DFT results

Within r²SCAN, fluorite-type ScH2 is found to have a formation energy of -0.75 eV per atom. Experiment gives ScH2 (Fm-3m) a formation enthalpy of -208 kJ/mol.
Within PBE, Bi1 Cs3 Te3 (Cmc21, No. 36) is found to have a formation energy of -0.78 eV per atom.